First-principles data

detailed balance with unit sticking on r²SCAN+rVV10//rev-vdW-DF2 predicts that Ir(acac)3 adsorbed on Al/Ir-terminated IrAl(110) (acac: acetylacetonate) (remark: the same calculation in rev-vdW-DF2 missed its lab check on binding energies) has a log10(kd/s⁻¹) for desorption at 200 °C of 5.2, a log10(kd/s⁻¹) for desorption at 300 °C of 8.1 and a log10(kd/s⁻¹) for desorption at 400 °C of 10.1.

detailed balance with unit sticking on r²SCAN+rVV10//rev-vdW-DF2 gives AlF2I adsorbed on Al-terminated Al3Ta(110) (remark: the same calculation in rev-vdW-DF2 missed its lab check on binding energies) a log10(kd/s⁻¹) for desorption at 200 °C of -11.3, a log10(kd/s⁻¹) for desorption at 300 °C of -6.3 and a log10(kd/s⁻¹) for desorption at 400 °C of -2.8.

detailed balance with unit sticking on optB88-vdW//rev-vdW-DF2 predicts that CpH(ads) on Ru(10-15) (remark: the same calculation in rev-vdW-DF2 missed its lab check on binding energies) has a log10(kd/s⁻¹) for desorption at 200 °C of -11.2, a log10(kd/s⁻¹) for desorption at 300 °C of -6.2 and a log10(kd/s⁻¹) for desorption at 400 °C of -2.7.

detailed balance with unit sticking on r²SCAN+rVV10//rev-vdW-DF2 predicts that CH3NCH2/MoSi2(110) (tetragonal phase, Mo/Si-terminated) (remark: the same calculation in rev-vdW-DF2 missed its lab check on binding energies) has a log10(kd/s⁻¹) for desorption at 200 °C of -6.2, a log10(kd/s⁻¹) for desorption at 300 °C of -1.9 and a log10(kd/s⁻¹) for desorption at 400 °C of 1.0.